Computed values

PBEsol+U predicts that K₂LiVS₄ (space group Fddd, #70) (ε_biax = +2% in the (001) plane) has a calculated smallest direct gap of 1.858 eV.